Within r2SCAN ΔSCF on r2SCAN+rVV10 geometries, a Ru atom (in C9H9O3Ru; bonded to 7 C) of the adsorbed product of the step Ru(dmbd)(CO)3 → C9H9O3Ru* + H* (Ru(dmbd)(CO)3 dissociates at a C-H bond of one of the diene's methyls; dmbd = 2,3-dimethylbutadiene) on pristine Ru(0001) (θ = 0.99 nm⁻²) (remark: its lab check passed, but had no case like this; the product may have lower forms; less sure for a transition metal in a compound) is found to have a Ru 3d5/2 core-level shift excluding final-state screening, relative to the same line of the substrate of 0.60 eV.